Computed values

When the reaction Hf* + 4 F* + 2 Hacac(g) → HfF2(acac)2(g) + 2 HF(g) at the added Hf atom (originally bonded to 6 F) on HfF4(100) with one added HfF4 unit (1.52 nm² cell) is calculated with RPBE//r²SCAN+rVV10 (remark: r2SCAN+rVV10 missed its lab check on which materials etch), the overall reaction energy, normalised to the number of atoms removed is 0.06 eV.
When the reaction Al* + 3 HCl(g) + TMEDA(g) → Al vacancy holding 3 H + AlCl3(TMEDA)(g) (TMEDA = tetramethylethylenediamine) at a top Al atom (originally bonded to 3 O) on clean amorphous Al2O3 surface (1.11 nm² supercell) is calculated with RPBE//r²SCAN+rVV10 (remark: not checked against measurements; one patch of a glass that a learned potential made), the overall reaction energy, normalised to the number of atoms removed is -2.68 eV.